{"formula": "first-order saddle point on the gas-phase protolysis pathway from Ru(OH)₂F₃ + H₂O to Ru(OH)₃F₂ + HF", "case": "doublet reaction channel", "xc": "ωB97X-D3(BJ)", "d(Ru–F) of the breaking bond [Å]": 2.12, "bond order (Mayer) of the Ru–F bond undergoing cleavage": 0.44, "d(H–O) of the breaking bond [Å]": 1.19, "bond order (Mayer) of the H–O bond undergoing cleavage": 0.51, "Ru-O distance (forming bond) [Å]": 2.00, "Mayer's bond order for the nascent ruthenium-oxygen bond": 0.70}
{"formula": "first-order saddle point on the gas-phase protolysis pathway from Ru(NH₂)F₄ + NH₃ to Ru(NH₂)₂F₃ + HF", "case": "doublet reaction channel", "xc": "ωB97X-D3(BJ)", "d(Ru–F) of the breaking bond [Å]": 2.20, "bond order (Mayer) of the Ru–F bond undergoing cleavage": 0.36, "d(H–N) of the breaking bond [Å]": 1.29, "bond order (Mayer) of the H–N bond undergoing cleavage": 0.45, "Ru-N distance (forming bond) [Å]": 1.99, "Mayer's bond order for the nascent ruthenium-nitrogen bond": 0.85}